Calculated properties

With HSE06 on r²SCAN+rVV10 geometries, we obtain for α-In2Se3-type In2SeTe2 QL, atomic order Se-In-Te-In-Te (bottom first) (reversed form, fourfold metal above, in the cell of the polar form with fourfold metal below) (remark: not checked against measurements) a ΔE relative to the polar phase of 16.40 meV per 5-atom cell and an electrostatic potential difference (top vacuum minus bottom vacuum) of 1.382 V.
With r²SCAN+rVV10, we obtain for an α-In2Se3-type monolayer of Ga2SSe2 (Se-Ga-S-Ga-Se from the bottom) (in a form with both metals fourfold, on its own relaxed lattice) (remark: not checked against measurements) a ΔE relative to the polar phase of 2.43 meV per 5-atom cell.